First-principles data

alpha-quartz SiO2 (P3221), C on Si's site next to interstitial H, charge -1, C1 symmetry, atom: the defect's C, with 1 H and 3 O as neighbours by r²SCAN → on-site force constant (stiffest axis, with all other atoms held) 68.3 eV/Å², on-site force constant (middle axis, with all other atoms held) 36.4 eV/Å², on-site force constant (softest axis, with all other atoms held) 33.5 eV/Å²